DFT results

PET-OMat-S (machine-learned potential) predicts that CrTiSiC3 [P3m1] (remark: without LO-TO splitting) has a highest-frequency Γ mode without LO–TO splitting of 752 cm⁻¹.

r²SCAN predicts that HfTiAg [I4mm] (remark: without LO-TO splitting) has a highest-frequency Γ mode without LO–TO splitting of 248 cm⁻¹.

PET-OMAD-S (machine-learned potential) predicts that Pb2Sn2MgCdS6 [C2] (remark: without LO-TO splitting) has a highest-frequency Γ mode without LO–TO splitting of 251 cm⁻¹.

PET-OMat-S (machine-learned potential) predicts that IrPtCuAl3 [Pmm2] (remark: without LO-TO splitting) has a highest-frequency Γ mode without LO–TO splitting of 403 cm⁻¹.

SevenNet-0 (machine-learned potential) predicts that RbNaTa2O6 [Amm2] (remark: without LO-TO splitting) has a highest-frequency Γ mode without LO–TO splitting of 817 cm⁻¹.

GGA-PBEsol gives ScInAl2N4 [P3m1] (remark: without LO-TO splitting) a highest-frequency Γ mode without LO–TO splitting of 783 cm⁻¹.

GGA-PBEsol gives Sn4PbSiN2 [P2/m] (remark: without LO-TO splitting) a highest-frequency Γ mode without LO–TO splitting of 414 cm⁻¹.

GGA-PBEsol gives Ca2SbI [P3m1] (on the lattice of Ca2BiI) (remark: without LO-TO splitting) a highest-frequency Γ mode without LO–TO splitting of 205 cm⁻¹.